Computed values

Ge1 Ru2 (Immm, No. 71) by OFR2 -> mean atomic volume 14 Å^3/atom
Ag1 In1 Y2 (P4/mmm, No. 123) by r²SCAN+SOC -> mean atomic volume 25 Å^3/atom
Cd1 K2 S4 Sn1 (I-42m, No. 121), at 3 GPa by PBEsol -> mean atomic volume 23 Å^3/atom
Ti2LiSn (Cmmm) by r2SCAN -> mean atomic volume 17 Å^3/atom